DFT results

Mg8TiSn7As16 [I-4, tetragonal]; HSEsol; calculated band-gap energy: 1.6 eV
ZrNbTe4 [C2/m, monoclinic]; rev-vdW-DF2; heat of formation: -0.6 eV atom⁻¹
GdCo2Ga [Pmma, orthorhombic]; r²SCAN (remark: the magnetic order is undecided); highest magnetic moment on any atom: 7.18 μB; saturation magnetization: 0.76 T; abs((N_↑ − N_↓)/(N_↑ + N_↓)) at E_F: 33 %; energy change from FM to the most stable non-FM ordering: -28 meV per magnetic atom
Fe2Co2Al [I4/mmm, tetragonal]; r²SCAN; net magnetization: 1.6 Bohr magnetons per atom
Ag2AuBr6 [P2_1/c, monoclinic]; r²SCAN; ρ_calc: 5.47 g/cm^3; E_compound − E_competing phases: 17 meV atom⁻¹; cohesive energy: 2.21 eV atom⁻¹; N(E_F): 0.33 per eV per atom
(021) Na3Au2Bi3 surface [Cmcm, orthorhombic]; r²SCAN; vacuum work function: 3.1 eV
ScInSn [Cmcm, orthorhombic]; r²SCAN; ρ_calc: 6.64 g/cm^3; E_compound − E_competing phases: 11 meV atom⁻¹; cohesive energy: 3.69 eV atom⁻¹; N(E_F): 0.52 per eV per atom
(001) orthorhombic ZnSb surface [Pbca, orthorhombic]; r2SCAN+rVV10; surface formation energy: 0.5 J m-2
AgCd3 [P-6m2, hexagonal]; r²SCAN; net magnetization: 0.0 Bohr magnetons per atom
Mg3Sc4O9 [R3, rhombohedral]; r²SCAN; heat of formation: -3.3 eV atom⁻¹
Cd2SnSiP4 [I-4], Cr on Si's site; the study of a defect (r2SCAN, against HSE06's band edges); defect formation energy E_f (E_F at midgap, most favorable chemical potentials): 1.30 eV; defect formation energy E_f (most stable site, E_F at mid-gap, growth conditions favoring the defect): 1.30 eV
(011) HfMoAl surface [Cmcm, orthorhombic]; r²SCAN; vacuum work function: 3.9 eV
(10-11) Ti2TaMo2 surface [R-3m, rhombohedral]; r²SCAN; vacuum work function: 3.5 eV
(001) La2ZnO4 surface [Pnma, orthorhombic]; r2SCAN+D4; surface formation energy: 1.0 J m-2
huntite-type TbGa3(BO3)4; r²SCAN; heat of formation: -2.6 eV atom⁻¹
ZnZr6N4 [Cmcm]; r²SCAN; calculated band-gap energy: 0.0 eV
Sr8Ga7 [P213], (111) surface; r²SCAN; surface formation energy: 0.7 J m-2
Fe2Co4GaSi [P4/mmm]; r²SCAN; highest magnetic moment on any atom: 3.07 μB; saturation magnetization: 1.42 T; abs((N_↑ − N_↓)/(N_↑ + N_↓)) at E_F: 74 %; energy change from FM to the most stable non-FM ordering: 132 meV per magnetic atom
Y2Ga7 [P-3m1, trigonal]; r²SCAN; elastic shear modulus: 32 GPa; tensile modulus: 85 GPa
defect chalcopyrite CdGa2Se4, neutral gallium-site vacancy (V_Ga); r²SCAN; change in total supercell magnetisation on introducing a vacancy: 1 μB
CoRu3 [P-6m2, hexagonal]; r²SCAN; net magnetization: 0.4 Bohr magnetons per atom
(31-1) ordered Hf1.5Ti0.5N surface [C2/m, monoclinic]; r²SCAN; vacuum work function: 3.6 eV
wurtzite-derived Mg2SbN3, start: r²SCAN; GW (G0W0@r2SCAN); calculated band-gap energy: 3.1 eV
2H-CuAlO2 [P63/mmc]; r²SCAN; heat of formation: -2.3 eV atom⁻¹
Ag2CdSiSe3S [Pc, monoclinic]; r2SCAN+rVV10; heat of formation: -0.5 eV atom⁻¹
Sc2ZrN3 [Immm, orthorhombic], pair: Sc Zr; a learned potential; ML-potential energy change for the most favourable interchange of two atoms (ML-relaxed cells, not DFT-relaxed): 0.01 eV; machine-learned potential energy difference, lowest competing ordering minus the given structure, in cells relaxed by that potential and not by DFT (smallest cells, or any size if clearly below that structure): -6 meV atom⁻¹
PbTi2O5 [Pmmn, orthorhombic]; r2SCAN+rVV10 (remark: with spin-orbit coupling); E_compound − E_competing phases: 53 meV atom⁻¹
Cs2Sn(NH2)6 [P-3, trigonal]; r2SCAN+rVV10; net magnetization: 0.0 Bohr magnetons per atom
TiV2O7 [Pa-3, cubic], manganese substitutional on vanadium (Mn_V); the study of a defect (r2SCAN, against HSE06's band edges); defect formation energy E_f (E_F at midgap, most favorable chemical potentials): 1.71 eV
Ta3AlC2 MAX phase, dilute P dopant; r²SCAN; ΔH_sol(P): 0.68 eV; P solution enthalpy at saturation: 2.01 eV; volume change per P solute atom: -3.7 Å³
Sr4Mg3Ga5 [P6_3/mmc, hexagonal]; r2SCAN+rVV10; atomic volume: 25 Å^3/atom
TaMo2B2 [Cmmm, orthorhombic]; r²SCAN; atomic volume: 12 Å^3/atom